First-principles data

1. Sc5HfN4 [C2/m], (100) surface, 20.2 Å film: r2SCAN meta-GGA work function 2.55 eV
2. Zr2Ni2Sn [P42/mnm], (100)-oriented surface, 7.0 Å thick layer: vdW-DF work function 3.26 eV
3. SrNiSi3 [I4mm], (100)-oriented surface, 6.2 Å thick layer: HSE06 hybrid DFT work function 3.85 eV
4. LaPdAuAg [R3m], (11-20)-oriented surface, 6.9 Å thick layer: GGA-PBEsol work function 3.97 eV
5. VTaC2, (100)-oriented slab, slab thickness of about 13 Å: r2SCAN meta-GGA work function 3.85 eV
6. Ca2MgRh2 [P4/mbm], (100)-oriented surface, 6.9 Å thick layer: DFT-LDA work function 3.23 eV
7. RuTlOCl4 [C2/m], isolated sheet, 1 layer thick: r2SCAN+rVV10 (remark: doubtful) work function 6.81 eV
8. PdCuBr6 [C2/m], sheet, 2 layers: rVV10 work function 6.26 eV
9. TiNbMo4Ru2 [R-3m], (11-20)-oriented surface, 11.0 Å thick layer: GGA-PBEsol work function 4.63 eV
10. Co5NiGa6 [Cmmm], (010)-oriented surface, 12.0 Å thick layer: SOGGA work function 4.83 eV
11. NbRh, (001)-oriented slab, about 11 Å thick, with zirconium in place of the outermost niobium: HSE06 hybrid DFT work function 4.10 eV
12. TaNi3, (0001)-oriented slab, about 13 Å thick, with copper in place of the outermost nickel: GGA-PBEsol work function 4.70 eV
13. ordered Sr0.5Ca0.5Ga, (010)-oriented slab, ~8 Å thick, indexed on the ordered crystal's axes, outermost Ca replaced by Ba: r2SCAN meta-GGA work function 2.36 eV
14. CrB-type YGe [Cmcm], (100)-oriented surface, 4.2 Å thick layer: r2SCAN meta-GGA work function 3.78 eV
15. RhAuCuZn [F-43m], (110)-oriented surface, 10.6 Å thick layer: r2SCAN meta-GGA work function 4.81 eV
16. Co3Ni2O8 [C2/m], (100)-oriented surface, 8.9 Å thick layer: r2SCAN meta-GGA work function 5.64 eV